{"formula": "YSc2Hf3CN5", "sg": "Cm", "xc": "r2SCAN", "density of states within about 0.4 eV of the Fermi level [states/eV per atom]": 0.179, "energy of mixing from YSc2Hf3N6 and YSc2Hf3C6 in the C2/m structure [meV/atom]": -70.88}
{"formula": "cubic Hf4O", "sg": "Pm-3m, #221", "case": "neutral missing oxygen atom (VO), cell size N_atoms = 40", "xc": "PBEsol", "density of states within about 0.4 eV of the Fermi level [states/eV per atom]": 0.809}
{"formula": "ZrTi2Nb2N5", "sg": "I4mm", "xc": "PBEsol", "density of states within about 0.4 eV of the Fermi level [states/eV per atom]": 0.397}
{"formula": "LaMn2BSi2", "sg": "P4/mmm", "case": "N substituting for B, 1 in 4", "xc": "PBEsol", "density of states within about 0.4 eV of the Fermi level [states/eV per atom]": 0.694, "spin polarisation near the Fermi level [%]": -6.09, "net spin moment of the cell [μB]": 1.888, "largest spin moment on one atom [μB]": 0.365}
{"formula": "tetragonal BaAg2GaSn", "sg": "P4/nmm, #129", "xc": "r²SCAN+SOC", "density of states within about 0.4 eV of the Fermi level [states/eV per atom]": 0.458}
{"formula": "monoclinic Rh2AsBi", "sg": "P2_1/c, #14", "xc": "PBEsol", "density of states within about 0.4 eV of the Fermi level [states/eV per atom]": 0.544, "shear modulus (Hill average) [GPa]": 40.06, "Young's modulus (Hill average) [GPa]": 108.9, "Poisson's ratio (Hill average)": 0.359, "longitudinal speed of sound in a polycrystal [km/s]": 4.027, "transverse speed of sound in a polycrystal [km/s]": 1.887}
{"formula": "tetragonal NiAl2", "sg": "I4/mmm, #139", "case": "zinc-for-aluminum substitution (ZnAl) (10-fold site), 1-in-20 replacement", "xc": "PBEsol", "density of states within about 0.4 eV of the Fermi level [states/eV per atom]": 0.399}
{"formula": "PdAl4Si", "sg": "I41/amd", "xc": "TM", "density of states within about 0.4 eV of the Fermi level [states/eV per atom]": 0.283}
{"formula": "tetragonal Nb3Au2", "sg": "I4/mmm, #139", "case": "lanthanum-for-niobium substitution (LaNb) (next to 5 Au and 9 Nb), 1-in-15 replacement", "xc": "BLYP", "density of states within about 0.4 eV of the Fermi level [states/eV per atom]": 0.717}
{"formula": "tetragonal Ti3Cu4In", "sg": "P4/mmm, #123", "xc": "PBEsol", "density of states within about 0.4 eV of the Fermi level [states/eV per atom]": 0.875, "spin polarisation near the Fermi level [%]": 5.96, "largest spin moment on one atom [μB]": 0.687}
{"formula": "hexagonal MoPt3Ni3", "sg": "P6_3/m, #176", "case": "neutral missing nickel atom (VNi), cell size N_atoms = 28", "xc": "PBEsol", "density of states within about 0.4 eV of the Fermi level [states/eV per atom]": 0.986}
{"formula": "Hf4Se5Te3", "sg": "Pm", "case": "neutral Hf vacancy (next to 3 Se and 3 Te), 24-atom cell", "xc": "rVV10", "density of states within about 0.4 eV of the Fermi level [states/eV per atom]": 0.457}